| Crystal | Space group | Method | Calculated widest gap in the density of states around E_F [eV] | Calculated HOMO-LUMO gap [eV] | experimental value |
|---|---|---|---|---|---|
| LiTaO3 (lithium tantalate) | P-1 | HSE06 | 5.952 | 5.952 | LiTaO3 (R3c): band gap 4.7 eV |